First-principles data

1. amorphous HfO2 with 6.7 OH per 100 Å² of surface, reaction [C2H5O]* + Hf(MeCp)2Me(OMe) → Me* + [C2H5O]Hf(MeCp)2(OMe) (Hf(MeCp)2Me(OMe) = methoxo(methyl)bis(methylcyclopentadienyl)hafnium) at a full inhibitor layer of ethanol (bound by EtOH + OH* → C2H5O* + H2O; 5.9 per nm²), less one molecule per cell,, lateral cell area 1.19 nm², under 10 Pa of gas: transition-state theory on HSE06-D3(BJ)//r2SCAN+rVV10 (remark: not checked against measurements; from a constrained structure, not a true saddle; one patch of a glass that a learned potential made; with estimated vibrations) log10[k(250 °C)/s⁻¹] for the adsorbed precursor state reacting -16.7
2. amorphous SiO2 with 4.1 OH per 100 Å² of surface, reaction [C8H18O3P]* + Mo(CO)6 → [C8H18O3P]Mo(CO)5* + CO at a full inhibitor layer of octylphosphonic acid (bound by OctPO3H2 + OH* → PC8H18O3* + H2O; 4.1 per nm²), supercell area of 1.45 nm²: r2SCAN+rVV10 (remark: one patch of a glass that a learned potential made; the slab has a lower form) Bader partial charge on the reacting O atom in the transition-state structure -1.53 e, Bader partial charge on the reacting Mo atom in the transition-state structure 1.47 e, Bader partial charge on the reacting C atom in the transition-state structure 1.20 e